| crystal | space group | case | theory | result |
|---|---|---|---|---|
| trigonal barium magnesium antimonide BaMg5Sb4 | P-3m1, trigonal | antimony-121 Mössbauer spectra | r²SCAN+rVV10 | mean isomer shift δ with respect to InSb 1.34 mm/s |
| monoclinic lithium cobalt hydride Li3CoH6 | C2/m, monoclinic | - | r²SCAN shifted to the HSE06 gap | n (λ = 589 nm, E at 13° to c) 1.96; refractive index at 589 nm for light polarized along b 1.98; refractive index for 589 nm light polarised at an angle of 22° to the a-axis 1.99 |
| monoclinic strontium silver bromide SrAg2Br4 | C2/m, monoclinic | - | r²SCAN+rVV10 | DOS effective mass m_d* of the conduction band 0.36 m0; effective conduction band density of states (300 K) 5.5e+18 cm^-3; ΔE to next CB 2.03 eV; effective mass of a hole (m*_h) 3.1 m0; m_dh* 8.5 m0; effective valence band density of states (300 K) 6.2e+20 cm^-3 |
| monoclinic potassium silver plutonium chloride KAgPu2Cl8 | P2/m, monoclinic | - | r²SCAN+rVV10 shifted to the HSE06 gap | long-wavelength refractive index 1.73; high-frequency relative permittivity 2.99; real part of the complex refractive index at 589 nm 1.75; Δn(λ → ∞) 0.091; refractive-index anisotropy at 589 nm 0.101; V_d 40 |
| tetragonal strontium manganese iron phosphide SrMnFeP2 | I-4m2, tetragonal | - | hybrid DFT (HSE06) | theoretical band-gap energy 0.1 eV |
| triclinic potassium mercury iron chloride KHg2FeCl8 | P-1, triclinic | - | hybrid DFT (HSE06) | largest magnitude of the magnetisation integrated over one Fe-centred atomic sphere 4.09 μB; largest magnitude of the magnetisation integrated over one Cl-centred atomic sphere 0.12 μB |
| In3V2F9 | R-3c | - | r²SCAN+U | In 5s orbital occupancy per atom 1.8; band center ε_5s − E_VBM of occupied In states -1.62 eV; In 5p orbital occupancy per atom 0.4; band center ε_5p − E_VBM of occupied In states -4.13 eV; V 3d orbital occupancy per atom 3.0; band center ε_3d − E_VBM of occupied V states -2.39 eV |
| rhombohedral nickel carbide | - | - | DFT (r2SCAN) | theoretical band-gap energy 0.0 eV |
| orthorhombic Ca2Au3Ga intermetallic | Pmm2, orthorhombic | - | DFT (r2SCAN) | modulus of rigidity 20.4 GPa; tensile modulus 55.3 GPa; Poisson ratio (ν) 0.35; density ρ 9.21 g/cm^3; modulus of hydrostatic compression 53.9 GPa; universal anisotropy 1.0 |
| Fe2SnCl6 | C2/m | - | r²SCAN+U | minimum iron–chlorine bond distance d_min 2.47 Å; minimum tin–chlorine bond distance d_min 2.86 Å |
| orthorhombic Cd2(BO3)F | Pnma, orthorhombic | - | r²SCAN+SOC | energy separation of the spin-split valence bands 0.00 meV; valence-band spin-splitting coefficient α 0.00 eV Å; spin splitting Δ_CB 0.00 meV; CB spin-splitting coefficient α 0.00 eV Å |
| cubic ScAgZnGa intermetallic | F-43m, cubic | - | DFT (r2SCAN) | interband imaginary permittivity ε″ at 0.5 eV 16; interband imaginary permittivity ε″ at 0.75 eV 19; interband imaginary permittivity ε″ at 1 eV 20; interband imaginary permittivity ε″ at 1.25 eV 20; interband imaginary permittivity ε″ at 1.5 eV 26; interband imaginary permittivity ε″ at 2 eV 19 |
| tetragonal Fr2Th(AsO4)2 | I41/amd, tetragonal | - | DFT (r2SCAN) | As 4p orbital occupancy per atom 1.2; band center ε_4p − E_VBM of occupied As states -4.04 eV; O 2p orbital occupancy per atom 4.9; band center ε_2p − E_VBM of occupied O states -1.77 eV |
| orthorhombic barium lanthanum gold sulfide BaLaAuS3 | Pnma, orthorhombic | - | r²SCAN+rVV10 | DOS effective mass m_d* of the conduction band 1.2 m0; effective conduction band density of states (300 K) 3.5e+19 cm^-3; ΔE to next CB 0.01 eV; effective mass of a hole (m*_h) 0.97 m0; m_dh* 1.0 m0; effective valence band density of states (300 K) 2.5e+19 cm^-3 |
| orthorhombic CaRh2Sn4 intermetallic | Pnma, orthorhombic | - | DFT (r2SCAN) | minimum rhodium–tin bond distance d_min 2.71 Å; minimum calcium–tin bond distance d_min 3.14 Å |
| YSc2SnB | P4/mmm | - | DFT (r2SCAN) | absorptance averaged over the solar spectrum in the opaque limit 52 %; visible transmittance T_vis at a film thickness of 10 nm 25 %; width of the hyperbolic region 0.00 eV; average interband contribution to Im(ε) in the 800–2500 nm range 17 |
| CsCeHgTe3 | Cmcm | - | r²SCAN+rVV10 shifted to the HSE06 gap | real part of the refractive index for E ∥ a at 589 nm 2.79; refractive index at 589 nm for light polarized along b 2.60; refractive index n in the crystallographic c direction at λ = 589 nm 2.86 |
| rhombohedral PmHICl | R3m, rhombohedral | - | r²SCAN+rVV10 shifted to the HSE06 gap | ordinary refractive index at 589 nm 2.27; refractive index n in the crystallographic c direction at λ = 589 nm 2.17 |
| tetragonal sodium beryllium vanadium oxide NaBeVO4 | I-4, tetragonal | - | hybrid DFT (HSE06) | theoretical smallest valence-to-conduction band separation at the same k-point 5.35 eV; theoretical band-gap energy (incl. SOC) 5.27 eV |
| monoclinic palladium selenite | C2/m, monoclinic | - | r²SCAN+rVV10 shifted to the HSE06 gap | refractive index for 589 nm light polarised at an angle of 51° to the a-axis 2.11; n (λ = 589 nm, E at 23° to c) 2.22; refractive index at 589 nm for light polarized along b 2.46 |
| triclinic C12H16N2NiO8 | P-1, triclinic | - | hybrid DFT (HSE06) | theoretical band-gap energy 4.0 eV |
| orthorhombic Ba3Rh3Sn intermetallic | Cmcm, orthorhombic | - | DFT (r2SCAN) | atomic volume 27 Å³/atom |
| orthorhombic CrCo2Pd6 intermetallic | Fmmm, orthorhombic | - | DFT (r2SCAN) | atomic volume 14 Å³/atom |
| Pd7P | Aea2 | - | DFT (r2SCAN) | ω_p 2.69 eV; rms band velocity at the Fermi level 2.78 ×10⁵ m/s; ρ_0 × λ 21.1 ×10⁻¹⁶ Ω m²; ω_p,min 2.04 eV; largest principal value of ω_p 3.00 eV; product of bulk resistivity and mean free path (ρ_0λ) along the optimal axis 17.2 ×10⁻¹⁶ Ω m² |